Computed values

* AlCu$_{2}$Fe$_{4}$Hf$_{4}$In$_{3}$Rh$_{2}$ (#42), -0.5% biaxial strain in the (001) plane: GGA-PBEsol magnetic moment per atom 0.0 μB/atom
* TiMo2 (Fd-3m): r²SCAN computed VBM–CBM gap 0.0 eV